{"formula": "bare TiN(100)", "case": "reaction pyrrole → C4H4N* + H* (by C-H scission, with the H going to the surface's N), 1.16 nm² cell, gas at 10 Pa", "xc": "transition-state theory on optB88-vdW//r2SCAN+rVV10", "remark": "r2SCAN+rVV10 missed its lab check on sticking probabilities; its electronic state is in doubt; with estimated vibrations", "log10 of the rate constant from the adsorbed state in s⁻¹ at 250 °C": 1.2}
{"formula": "the 180° domain wall on (010) in polar orthorhombic (Pca21) HfO2", "case": "with the tetragonal pattern kept and the polar layers in register, strained across the polar axis by -1.5% along a and 0% along b", "xc": "HSE06 on r2SCAN+rVV10 geometries", "remark": "not checked against measurements", "domain-wall energy [mJ/m²]": 395.3, "areal energy barrier for the whole domain wall to move by one step, oxygen not leaving its cation tetrahedron [mJ/m²]": 48.9}
{"formula": "NH2/NH-terminated amorphous Si3N4 after structural rearrangement", "case": "recoil ejection of NH from the surface, NH with 2 N-Si bonds to the surface given 10.53 eV of translational energy straight out along the normal, its N starting 2.12 Å under the highest atom, single run in a 1.16 nm² cell at 0 K", "xc": "r2SCAN molecular dynamics", "remark": "a learned potential made the glass", "mag. moment on the NH (atomic spheres, 4.76 fs) [Bohr magnetons]": 0.00, "mag. moment on the NH (atomic spheres, 10.19 fs) [Bohr magnetons]": 0.00, "mag. moment on the NH (atomic spheres, 16.77 fs) [Bohr magnetons]": 0.48, "mag. moment on the NH (atomic spheres, 24.98 fs) [Bohr magnetons]": 0.93, "mag. moment on the NH (atomic spheres, 33.95 fs) [Bohr magnetons]": 1.05, "mag. moment on the NH (atomic spheres, 44.98 fs) [Bohr magnetons]": 1.14}
{"formula": "SiH adsorbed on Ir(111)", "xc": "rev-vdW-DF2", "remark": "this method missed its lab check", "formation energy (reference species: SiH4(g), H2(g)) [eV]": -2.11}
{"formula": "Mo(NH2)F6* → Mo(NH2)F5* + F* on the Mo/N-terminated β-Mo2N(001) surface", "xc": "harmonic transition-state theory on r2SCAN+rVV10//rev-vdW-DF2", "remark": "the same calculation in rev-vdW-DF2 missed its lab check on barriers; may include the slab's own magnetism; the program warned about an electronic state", "log10(kf/s⁻¹) at 200 °C": 12.1, "log10(kf/s⁻¹) at 300 °C": 12.4, "log10(kf/s⁻¹) at 400 °C": 12.5, "log₁₀(k_−1/s⁻¹), reverse step, per site with θ = 1 for each reacting adsorbate, T = 300 °C": 2.2}
{"formula": "the aqueous cleavage of the Al-N bond of Al(OH)2(H2O)-NHAl(OH)2(H2O) (a cluster model of AlN) by HF2⁻ with NH4⁺", "case": "3 further explicit waters, etchant at 1 mol/L, its parts already together, a path on which the metal first binds the new group", "xc": "LC-ωPBE-D3(BJ)/SMD//B3LYP-D4", "remark": "this method missed its lab check; the change with temperature is unreliable; the metal has fewer neighbors than in many solids, so may react far more easily than its film; the metal may hold too few waters; ωB97M-V's barriers on metals are below measured ones; forms with a further bridge, which can be much lower, were left out", "log10 of the Eyring rate constant per bond (s⁻¹) at 80 °C and 1 M preassociated etchant": 6.4}
{"formula": "C11b MoSi2", "xc": "RPBE + Boltzmann transport", "remark": "the same calculation in r2SCAN missed its lab check", "electron-phonon resistivity at 373 K along [100] [μΩ cm]": 27.2, "c-axis phonon-limited resistivity at 373 K [μΩ cm]": 17.9, "directionally averaged electron-phonon resistivity at 373 K [μΩ cm]": 23.2}
{"formula": "gas-phase dissociative ionization e⁻ + SnH2(OMe2) → SnH(OMe2)⁺ + H + 2 e⁻", "xc": "CCSD(T)//ωB97X-D3(BJ)", "remark": "not checked against measurements", "thermodynamic threshold (T = 0 K) [eV]": 8.71}
{"formula": "bare Mo(110)", "case": "reaction WF6 → WF5* + F*, 1.12 nm² cell", "xc": "r2SCAN+rVV10", "dTS(W–F) of the bond cleaved in the reaction [Å]": 2.53, "lower bound on the imaginary frequency along the reaction coordinate at the transition state [cm-1]": 116, "ZPE(TS) − ZPE(separated reactants) [eV]": -0.03}
{"formula": "amorphous indium gallium zinc oxide with an atomic ratio of In:Ga:Zn = 1:1:4", "case": "O atom (bonded to 4 Zn; 2.98 Å from the defect) at interstitial H (charge +1; as a hydroxyl; nearest metals Zn at 2.4 Å, Zn at 2.4 Å, Zn at 2.5 Å, Zn at 2.7 Å and Zn at 2.8 Å)", "xc": "LAK on r2SCAN geometries", "remark": "such values missed their lab check; a learned potential made the glass", "NQCC C_Q for ¹⁷O [MHz]": 1.47}
{"formula": "gas-phase reaction Nb(NMe2)5 + H2O → Nb(NMe2)4(OH) + HNMe2", "xc": "transition-state theory on PBE0-D3(BJ)", "remark": "not checked against measurements; the reactants first form a complex; the barrier from the reactants' complex may be much higher", "log10 of the pseudo-first-order rate coefficient (s⁻¹) at 200 °C under 100 Pa of the co-reactant": 2.4, "log10 of the pseudo-first-order rate coefficient (s⁻¹) at 300 °C under 100 Pa of the co-reactant": 2.3, "log10 of the pseudo-first-order rate coefficient (s⁻¹) at 400 °C under 100 Pa of the co-reactant": 2.2}
{"formula": "Ta(NH2)F5 adsorbed on N-terminated ε-TaN(10-11)", "xc": "rev-vdW-DF2", "remark": "a bond is so stretched that an adsorbate may be little more than its pieces; some starts fell apart, so it may be short-lived", "shortest adsorbate-to-substrate Ta–N bond distance [Å]": 2.09, "shortest adsorbate-surface Ta-Ta bond length [Å]": 3.14, "shortest adsorbate-to-substrate F–Ta bond distance [Å]": 2.06, "shortest adsorbate-to-substrate N–Ta bond distance [Å]": 2.20, "longest Ta-F bond length in the adsorbate [Å]": 2.24, "Ta-N bond length of the adsorbed species [Å]": 2.17}
{"formula": "gas-phase reaction GeMe(OH)3 → Ge(OH)3 + Me", "xc": "a collision-limit estimate on ωB97M-V//PBE0-D3(BJ)", "remark": "not checked against measurements", "log10 of the upper limit to the high-pressure-limit rate constant (s⁻¹) at 200 °C": -19.0, "log10 of the upper limit to the high-pressure-limit rate constant (s⁻¹) at 300 °C": -12.4, "log10 of the upper limit to the high-pressure-limit rate constant (s⁻¹) at 400 °C": -7.8}
{"formula": "amorphous SiO2 with 4.1 OH/nm²", "case": "bis(ethylcyclopentadienyl)ruthenium adsorbed on a full inhibitor layer of tris(dimethylamino)(methyl)silane (bound by SiMe(NMe2)3 + H* → SiC5H15N2* + C2H7N; 1.4 per nm²), 1.45 nm² surface unit cell", "xc": "optB88-vdW//r2SCAN+rVV10", "remark": "not checked against measurements; one patch of a glass that a learned potential made; the slab has a lower form", "molecular adsorption energy (negative if bound) [eV]": -1.17}
{"formula": "glassy InGaZnO4", "case": "Zn atom (bonded to 4 O; 3.88 Å from the defect) at interstitial H (charge -1; as H on metal; nearest metals Zn at 1.7 Å, In at 1.9 Å, Zn at 2.6 Å, Zn at 3.4 Å and Ga at 3.4 Å)", "xc": "LAK on r2SCAN geometries", "remark": "such values missed their lab check; a learned potential made the glass; usually not the lowest form at this charge", "⁶⁷Zn NQCC (C_Q) [MHz]": -9.7}
{"formula": "van der Waals heterostructure of monolayer BN on polar monolayer Al2Se3 (α-In2Se3 structure)", "case": "√7×√7 on √3×√3 cells, rotated by 11°, the polar layer strained to fit, the polar layer's dipole away from BN, which lies on its sixfold side", "xc": "optB86b-vdW", "remark": "not checked against measurements", "VB offset (positive when the BN edge lies above the polar layer's) [eV]": 0.594, "E_VBM(BN) − E_vac(below the polar layer) [eV]": -4.447}